{"compound": "β-(AlxGa1−x)2O3 (x = 0.25)/β-Al0.75In0.5Ga0.75O3 heterojunction, strained to β-Ga2O3 (−201)", "method": "a dielectric-dependent hybrid with spin–orbit coupling", "remark": "this method failed a lab check: barrier for holes", "hole barrier from β-Al0.5Ga1.5O3 into β-Al0.75In0.5Ga0.75O3 [eV]": -0.311}
{"compound": "P-3m1 BaMg2Bi2(0001) on P63/mmc MoSe2(0001), fit 2", "method": "r2SCAN+rVV10 with HSE06 band edges", "hole barrier from BaMg2Bi2 into MoSe2 [eV]": 1.42, "electron barrier from MoSe2 into BaMg2Bi2 [eV]": 0.592}
{"compound": "ZrSeS/WSSe bilayer", "method": "r2SCAN+rVV10", "interlayer adhesion energy [meV Å⁻²]": 15.6, "interface spacing [Å]": 3.48, "potential step due to the interface dipole [eV]": 0.0888}
{"compound": "GaAsO4", "space_group": "P6_222", "method": "G0W0 from r2SCAN (with r2SCAN's spin-orbit coupling added)", "calculated lowest direct energy gap at the G0W0 level including spin–orbit interaction [eV]": 6.84, "lowest direct bandgap relative to the fundamental bandgap (one-shot GW with spin-orbit interaction) [eV]": 0.08}
{"compound": "RbHoO2 (10-14)/RuAs2 (001)", "method": "r2SCAN+rVV10 with HSE06 band edges", "remark": "4f levels left out", "hole barrier from RbHoO2 into RuAs2 [eV]": -2.06, "electron barrier from RuAs2 into RbHoO2 [eV]": 2.01}
{"compound": "TiB (101)/DyCl3 (001) junction", "method": "r2SCAN+rVV10", "remark": "this method failed a lab check: work of separation", "work per unit area to separate the interface into two free surfaces [J m⁻²]": 0.850}
{"compound": "Ti3SiC2 (0001)/Ag (111) junction", "method": "r2SCAN+rVV10", "work per unit area to separate the interface into two free surfaces [J m⁻²]": 3.27, "minimum interfacial distance [Å]": 2.63, "ΔΦ (Ti3SiC2 relative to Ag) [eV]": 0.362}
{"compound": "Ga4HgSb4Te", "space_group": "R3m", "method": "HSE06 with spin-orbit coupling where it matters, at 300 K", "electron density-of-states effective mass (HSE06) [mₑ]": 0.03}
{"compound": "HfO2 (110) (polar orthorhombic hafnia structure) with a V (110) overlayer", "method": "r2SCAN+rVV10", "remark": "this method failed a lab check: a work of adhesion's change between two substrates", "reversible work per unit area to separate the interface into two free surfaces [J m⁻²]": 2.50, "adhesion work (no more than twice the surface energy of the metal) [J m⁻²]": 2.50, "wetting angle [deg]": 98.4}
{"compound": "MgO2", "space_group": "Pa-3", "method": "r²SCAN", "strain ε of the best symmetry-retaining coincidence lattice with 4H-SiC(0001) [%]": 10.0, "MCIA on 4H-SiC(0001) (mismatch ≤ 2%) [Å²]": 156, "lattice mismatch strain on 4H-SiC(0001) (best simple match that preserves symmetry) [%]": 10.0, "strain ε of the best simple epitaxial fit to 4H-SiC(0001) [%]": 10.0}
{"compound": "monolayer PtS2 on Ni(111)", "method": "r2SCAN+rVV10 with HSE06 band edges", "remark": "this method failed a lab check: a barrier's change between two contacts, against spectra", "n-type Schottky barrier [eV]": 1.23, "p-type Schottky barrier [eV]": 1.42}
{"compound": "SnNb2O6 (100)/InGaO3 (0001) junction", "method": "r2SCAN+rVV10", "work per unit area to separate the interface into two free surfaces [J m⁻²]": 1.09, "minimum interfacial distance [Å]": 1.84, "interface dipole potential step ΔV [eV]": -0.327}